DFT results

| formula | symmetry | method | remark | result | lab value |
|---|---|---|---|---|---|
| hexagonal KSF | - | r²SCAN | - | electronic permittivity 1.91; ionic permittivity 3.62; refractive index 1.38; birefringence 0.007; reflectance below the gap 0.026; electronic polarisability 6.91 Å³ per formula unit | K2SiF6 (I1_1 type, Fm-3m): refractive index 1.3391 (at 589 nm) |
| manganese titanium tantalum oxide (MnTiTaO₆) | P4₂nm | r2SCAN+U and HSE06 | has imaginary modes | electronic permittivity 5.48; refractive index 2.34; birefringence 0.287; reflectance below the gap 0.161; electronic polarisability 14.1 Å³ per formula unit; highest polar longitudinal frequency 791 cm-1 | - |
| Al2Ge2O7 | C2/m | HSE06 | - | electronic permittivity 3.09; refractive index 1.76; birefringence 0.045; reflectance below the gap 0.075; electronic polarisability 11.5 Å³ per formula unit | - |
| BaSr2O3 | Immm | HSE06 | - | electronic permittivity 3.49; refractive index 1.87; birefringence 0.007; reflectance below the gap 0.092; electronic polarisability 12.0 Å³ per formula unit | - |
| strontium vanadium oxide (SrV₃O₇) | Pnma | HSE06 | - | electronic permittivity 3.46; refractive index 1.86; birefringence 0.040; reflectance below the gap 0.090; electronic polarisability 16.2 Å³ per formula unit | - |
| KUSi₂O₇ | P4/mbm | HSE06 | - | electronic permittivity 2.85; refractive index 1.69; birefringence 0.089; reflectance below the gap 0.065; electronic polarisability 15.9 Å³ per formula unit | - |
| AgInTeS | I212121 | r2SCAN and r2SCAN+rVV10 | has imaginary modes | electronic permittivity 8.16; refractive index 2.86; birefringence 0.017; reflectance below the gap 0.232; electronic polarisability 19.1 Å³ per formula unit; highest polar longitudinal frequency 313 cm-1 | - |
| Ca6Co3FeO12 | C2 | HSE06 | - | electronic permittivity 4.53; refractive index 2.13; birefringence 0.327; reflectance below the gap 0.130; electronic polarisability 31.8 Å³ per formula unit | - |
| In₅S₅Cl | P2₁/m | r²SCAN | - | electronic permittivity 7.10; ionic permittivity 19.8; refractive index 2.67; birefringence 0.128; reflectance below the gap 0.206; electronic polarisability 43.0 Å³ per formula unit | - |
| rubidium zinc bromide (Rb₂ZnBr₄) | P2₁/c | HSE06 | - | electronic permittivity 2.79; refractive index 1.67; birefringence 0.016; reflectance below the gap 0.063; electronic polarisability 21.2 Å³ per formula unit | - |
| K₂(OH)Br | P2₁/m | HSE06 | - | electronic permittivity 2.35; refractive index 1.53; birefringence 0.013; reflectance below the gap 0.044; electronic polarisability 8.50 Å³ per formula unit | - |
| AgGa2AsSe2 | I-4m2 | r2SCAN and r2SCAN+rVV10 | - | electronic permittivity 9.35; ionic permittivity 2.64; refractive index 3.06; birefringence 0.092; reflectance below the gap 0.257; electronic polarisability 25.2 Å³ per formula unit | - |